Crystal  Symmetry  Case  Theory  Remark  Result
aqueous reaction B(NH2)2(NHB(OH)(NH2)) + H3PO4 → B(NH2)3 + P(O)(OH)2(OB(OH)(NH2))  -  pure water as a continuum only, non-dissociated solutes at 1 mol/L  ωB97M-V/C-PCM//B3LYP-D4  checked against only a few measurements  free energy of reaction ΔG_r (T = 25 °C) -16.8 kJ/mol
HfO2 in the polar orthorhombic Pca2_1 structure with Mg replacing 3.12% of the cations and O vacancies on 1.56% (compensating) and 1.56% (uncompensated) of the O sites  -  cell and ions relaxed to zero stress, single Hf31MgO62 SQS cell, single-domain state, 1 along the long axis, 3 along P measured from the fluorite phase  DFT (LDA)  not checked against measurements  elastic stiffness coefficient c44 (Voigt notation) 88 GPa; elastic stiffness coefficient c55 (Voigt notation) 92 GPa; elastic stiffness coefficient c66 (Voigt notation) 129 GPa
reaction Ru(Me-amd)2(CO)2* + O* → Ru(Me-amd)2(CO)* + CO2* on Ru(0001)  -  Me-amd: N,N'-dimethylacetamidinate  r2SCAN+rVV10//rev-vdW-DF2  this method puts whole depositions too far uphill  reaction energy with each species adsorbed separately 1.20 eV
beta-gallium oxide  -  Ti_Ga-Zn_Ga pair, charge +1, spin 1/2, on the Ga site with 4 O at a mean 1.84 Å and the Ga site with 6 O at a mean 2.00 Å, about C1 symmetry, nucleus: O with 2 Ga at 1.91 to 2.04 Å and 1 Zn at 1.99 Å, with the most spin  r2SCAN on HSE06 geometries  -  ¹⁷O C_Q -7.58 MHz; Voronoi spin population of the atom 0.626 electrons
diamond cubic Si  Fd-3m  Ge on Si's site next to Te on Si's site, charge +1, spin 1/2, about C3v symmetry, nucleus: Si with 4 Si at 2.36 Å, 4.47 Å from the atom with the most spin, mean of 3 alike  r2SCAN on HSE06 geometries  probably depends on the cell's size; sensitive to the k-mesh  Voronoi spin population of the atom 0.002 electrons
amorphous phase of In-Ga-Zn-O with 5:1:6 cation stoichiometry  -  O atom (of a hydroxyl; neighbours Zn at 2.04 Å (which has 4 O), Ga at 2.15 Å (5 O), In at 2.31 Å (5 O); H at 0.967 Å; 0.97 Å from the defect) at interstitial H (charge -1; as a hydroxyl; nearest metals Zn at 2.5 Å, Zn at 2.6 Å, Ga at 2.7 Å, In at 2.7 Å and In at 2.8 Å)  HSE06 ΔSCF on r2SCAN geometries  a learned potential made the glass; it may ionize in a larger cell; metals trap two of the electrons, and in HSE06 such forms are almost never as stable as charge +1; includes a lasting rearrangement of the glass; without the cell's charged background, about 0.2 eV higher per unit of positive charge  oxygen 1s core-level binding energy minus its mean value in the film without defects 1.56 eV
one Zr atom on free-standing monolayer 1T-HfSe2 with two Se vacancies, one in each face and as close as they can be  -  -  r2SCAN+rVV10  this method missed its lab check; the empty opening is metastable  E_sheet + E_free atom − E_sheet+atom at the most stable site 5.12 eV; saddle-point energy for passing through, measured from the free-atom limit -3.91 eV; energy relative to bulk Zr at its deepest site 0.83 eV; energy of the penetration transition state referenced to bulk Zr 2.05 eV; lowest-energy-site energy with respect to an adatom on the pristine monolayer -0.65 eV; ΔE_TS for passing through the sheet (ref. adatom on pristine sheet) 0.57 eV
polar orthorhombic HfO2 (space group Pca2_1) with 3.12% of the cations replaced by Si and 3.12% by Ce  -  fully relaxed, single Hf30SiCeO64 SQS  hybrid DFT (HSE06)  not checked against measurements  theoretical electronic band gap (counting any defect levels) 4.12 eV
the aqueous conversion of [VO(C6H6O7)(OH)(H2O)] (distorted octahedral, singlet, ligand bound by 1 alcohol O and 2 carboxyl O, protonated at carboxyl O ×2) to [VO(C6H6O7)(OH)(H2O)] (octahedral, singlet, ligand bound by 1 alcohol O and 2 carboxyl O, protonated at carboxyl O ×2)  -  ligand, in any protonation state: citrate  LC-ωPBE-D3(BJ)/SMD//B3LYP-D4 with no outer waters  not checked against measurements  standard Gibbs free energy change at 25 °C 12.2 kJ/mol
amorphous In-Zn mixed oxide with a molar In-to-Zn ratio of 1:1  -  In atom (with a share of the trapped electrons; neighbours O at 2.11, 2.11 and 2.18 Å; nearest metal Zn at 2.90 Å; 1.37 Å from the defect) at an O vacancy (charge 0; the missing O was bonded to 2 In and 2 Zn; nearest metals In at 1.4 Å, Zn at 1.7 Å, In at 2.6 Å, Zn at 2.7 Å and Zn at 3.0 Å)  HSE06 ΔSCF on r2SCAN geometries  not checked against measurements; a learned potential made the glass; it may ionize in a larger cell  indium 3d core-level binding energy minus its mean value in the film without defects -0.58 eV
alpha-alumina  R-3c  C_O-Si_Al pair, charge +1, spin 1, about C1 symmetry, nucleus: Al with 5 O at 1.84 to 1.98 Å and 1 C at 2.00 Å, 2.0 Å from the atom with the most spin  hybrid DFT (HSE06)  -  ²⁷Al C_Q -4.97 MHz; nuclear quadrupole coupling asymmetry η 0.52; Voronoi spin population of the atom 0.048 electrons; s-orbital spin population in the atom's PAW sphere 0.005 electrons; l = 1 component of the spin population in the atom's PAW sphere 0.015 electrons; atomic d spin population ρ_d (PAW sphere) 0.012 electrons
amorphous Ga-Zn mixed oxide with a molar Ga-to-Zn ratio of 2:1  -  O atom (bonded to 2 Ga and 1 Zn at 1.85 to 2.05 Å), undefected host, quenched structure no. 3  LAK on r2SCAN geometries  such values missed their lab check; a learned potential made the glass; the sign means little, as η is near 1  electric quadrupole coupling constant C_Q of the O-17 nucleus -4.55 MHz
gas-phase reaction [ZnMeCl]2 → 2 ZnMeCl  -  -  a collision-limit estimate on r2SCAN-D4//PBE0-D3(BJ)  not checked against measurements  maximum possible log10 k∞ at 200 °C, k∞ in s⁻¹ 8.9; maximum possible log10 k∞ at 300 °C, k∞ in s⁻¹ 10.3; maximum possible log10 k∞ at 400 °C, k∞ in s⁻¹ 11.3
ZrSiO4  I41/amd  P on Si's site next to Y on Zr's site, charge +1, spin 1/2, about Cs symmetry, nucleus: O with 1 Si at 1.60 Å and 2 Zr at 2.15 to 2.30 Å, 2.67 Å from the atom with the most spin, mean of 2 alike  hybrid DFT (HSE06)  -  ¹⁷O A_iso -3.06 MHz; electron–nuclear dipolar coupling constant T for ¹⁷O (A∥ = A_iso + 2T) -9.77 MHz; Voronoi spin population of the atom 0.054 electrons; s-orbital spin population in the atom's PAW sphere 0.001 electrons; l = 1 component of the spin population in the atom's PAW sphere 0.049 electrons
monoclinic HfO2  P21/c  Ta on Hf's site next to interstitial H, charge +1, spin 1/2, about C1 symmetry  DD-PBE0 on HSE06 geometries  this charge is never the stable one  total spin-up minus spin-down population of the H atoms 0.02 electrons; total spin-up minus spin-down population of the Hf atoms 0.06 electrons; total spin-up minus spin-down population of the O atoms 0.24 electrons; total spin-up minus spin-down population of the Ta atoms 0.68 electrons
α-cristobalite SiO2(101) slab bearing 4.9 single silanols (≡Si-OH) per square nanometer of surface  -  band of the symmetric Hf-N stretch of N bonded to two C and Hf (mixed with the rock of CH3 bonded to N; symmetric N-C stretch of CH3 bonded to N; one mode per cell) at the reacting site after the step Mg-O-H* + Hf(NMe2)4 → Mg-O-Hf(NMe2)3* + HNMe2 (earlier: MgCp2 binds at O-H and loses Cp as CpH, then H2O replaces the grafted group's Cp with OH, releasing CpH), A_cell = 1.6 nm²  r2SCAN+rVV10  the product may have lower forms  mean internuclear distance r of the bonds taking part in the stretch 2.038 Å; bond-parallel Cartesian force constant k_∥ between the two bonded atoms 18.6 eV/Å²; share of the assigned vibration in the band 44 %
bare GaP(110)  -  etch step *PH2 + *PH → *P + PH3(g) (PH3 forming from PH2 and a neighbouring PH; once the site has reacted with 3 HBr), 1.25 nm² cell  HSE06-D3(BJ)//r2SCAN+rVV10  not checked against measurements; other bonds change too; the initial surface may have a lower form  reaction energy (to the separated products, at the best site found) 0.99 eV
boron arsenide (BAs)  F-43m  cleavage along the (111) plane, complementary B- and As-terminated surfaces, initial interplanar distance 2.07 Å at the cleavage plane  r2SCAN+rVV10 on r2SCAN geometries  not checked against measurements  ideal cleavage strength (rigid separation, estimated at the opening where the r2SCAN stress peaks) 32.7 GPa
hydroxylated rutile SnO2(110) with 4.7 on-top OH and 4.7 bridging OH per square nanometre  -  reaction O-SnCl3* + H2O → O-SnCl2(OH)* + HCl (co-reactant's ligand exchange; following O-H* + SnCl4 → O-SnCl3* + HCl; the grafted Sn is bonded to one O and one OH of the surface), lateral cell area of 1.29 nm²  HSE06-D3(BJ)//r2SCAN+rVV10  not checked against measurements; sensitive to the slab's thickness  adsorption energy before reaction (negative if bound) -0.62 eV; energy change on going from the separated reactants to the separated products 0.61 eV; E(separated products, best site found) − E(separated reactants) 0.40 eV; reaction energy to the adsorbed product state, referenced to the separated reactants, before desorption 0.23 eV; ΔE_des of the gaseous product 0.39 eV
aqueous cleavage of the Sn-O bond of Sn(OH)3-OZn(OH)(H2O)2 (a cluster model of an oxide of In, Ga, Zn or Sn, such as IGZO or ITO) by H3PO4  -  with 3 extra explicit water molecules and 1 M etchant, route where the new group first attaches to the metal  ωB97M-V/C-PCM//B3LYP-D4  this method missed its lab check; the metal has fewer neighbors than in many solids, so may react far more easily than its film; the metal may hold too few waters; ωB97M-V's barriers on metals are below measured ones; forms with a further bridge, which can be much lower, were left out  ΔG‡(25 °C, largest rise from reactants or any earlier minimum) 47.1 kJ/mol; base-10 logarithm of the per-bond Eyring rate in s⁻¹ at 25 °C and an etchant concentration of 1 mol L⁻¹ 4.5
Al2O3/Si(001) stack  -  O atom (bonded to 3 Al at 1.73 to 2.03 Å; 3.3 Å from the defect's centre; 2.5 Å into the amorphous Al2O3 from the interface) at a Si dangling bond (backed by two Si and one O) (charge -1; 0.6 Å into the Si from the interface) in a stack  HSE06 ΔSCF  atoms' shifts narrowly missed their lab check; one small model of the interface  O 1s chemical shift from the average binding energy in the bulk-like region of the amorphous Al2O3 in the absence of the defect -1.54 eV
first transition state in the aqueous cleavage of the Si-C bond of Si(OH)F2-CH2SiH3 (a cluster model of SiC or SiCO) by NH2O⁻  -  3 further explicit waters, etchant at 1 mol/L, associative path; at this point: 2 Si-O bonds form and H transfer  ωB97M-V/SMD//B3LYP-D4  -  Wiberg index of the scissile Si–C bond to the leaving group 0.73; IAO charge on the central Si atom 1.83 e; q_IAO(leaving C) -1.12 e
pristine GaN(10-10)  -  F atom (bonded to C; one of 6 alike) of intact adsorbed hexafluoroacetylacetone (enol), surface coverage 1.01 nm⁻²  r2SCAN ΔSCF on r2SCAN+rVV10 geometries  not checked against measurements; at best metastable, as a reacted form is lower  F 1s binding energy shift with respect to F bonded to C in Hhfac vapor, average of 6 like atoms -1.73 eV; initial-state part of the F 1s shift (relative to F bonded to C in gaseous Hhfac, a mean over 6 such atoms) -0.58 eV; final-state (screening) part of the F 1s shift (relative to F bonded to C in gaseous Hhfac, a mean over 6 such atoms) -1.15 eV
elementary step HfH(NH2)F* → HfHF* + NH2* on HfN(100) with mixed Hf/N termination  -  -  r2SCAN+rVV10//rev-vdW-DF2  this method puts whole depositions too far uphill  reaction energy with each species adsorbed separately 0.79 eV